Calculated properties

1. Cr/1H-WSe2 free-standing monolayer with one Se2 double vacancy, both Se atoms of a column removed (one Cr atom), as-landed position, N_sheet = 79 with PBC: HSE06+rVV10 on r²SCAN+rVV10 geometries absolute HOMO level on the vacuum scale, atom side -4.83 eV, LUMO level, with the atom-side vacuum level as zero -3.71 eV
2. one titanium atom on an unsupported 1T-HfS2 monolayer with two sulfur vacancies, one on each side, at the closest possible distance, as-landed position, N_sheet = 46 with PBC: HSE06+rVV10 on r²SCAN+rVV10 geometries absolute HOMO level on the vacuum scale, atom side -4.81 eV, LUMO level, with the atom-side vacuum level as zero -4.03 eV
3. single Cs adatom on a free-standing h-BN monolayer containing a single N vacancy, deposited from above, final relaxed position, 71 atoms in the periodic sheet: r²SCAN+rVV10 absolute HOMO level on the vacuum scale, atom side -2.63 eV, LUMO level, with the atom-side vacuum level as zero -0.65 eV
4. one Mo atom on a freestanding ML h-BN membrane with a tetra-vacancy (N site and its three nearest-neighbour sites empty), as-landed position, N_sheet = 68 with PBC: r²SCAN+rVV10 absolute HOMO level on the vacuum scale, atom side -5.74 eV, LUMO level, with the atom-side vacuum level as zero -5.01 eV